Calculated properties

Within r2SCAN+rVV10, BaYAgSe₂S (Cmcm) is found to have an rms displacement of S along the a axis at 298 K of 0.089 Å, a S rms displacement from equilibrium along b, ⟨u_b²⟩^(1/2), at 298 K of 0.101 Å and a u_rms of S along c at 298 K of 0.088 Å.
2H-NbSe₂ was studied in r2SCAN+rVV10, where its u_rms of Nb along c at 298 K equals 0.098 Å, its rms vibrational amplitude of niobium in a direction perpendicular to c at 298 K equals 0.073 Å, its u_rms of Se along c at 298 K equals 0.093 Å and its rms vibrational amplitude of selenium in a direction perpendicular to c at 298 K equals 0.086 Å.